Calculated properties

1. InTi3S6 in P-3m1: r2SCAN+rVV10 formation energy from the elements -1.38 eV per atom